First-principles data

diamond cubic Si in Fd-3m, Ir on Si's site, in its lowest form at each charge / HSE06 (remark: the spin is unsure; it may have changed its form) / Fermi level above EV at which the stable charge state changes between 0 and -1, for the lowest-energy defect orientation at +1% strain under uniaxial stress along [110]: 0.836 eV